Calculated properties

[a mean-field microkinetic model on RPBE//rev-vdW-DF2 (worse than guessing on published processes)] thermal ALD cycle RhCp(CO)2/purge/NH3/purge for Rh growth on Rh(211), doses: 10 Pa for 2 s then 100 Pa for 10 s, with 5 s purges (remark: this model missed its lab check; every site acts as a step edge in the model; the precursor already loosens a ligand as it lands; the model has no sink for the precursor's carbon, so any that stays limits growth; no growth of Rh, with solid C favoured; that may be false, as this functional puts deposition too far uphill): net growth per cycle (GPC) of Rh at 100 °C = 0.0060 atoms/nm²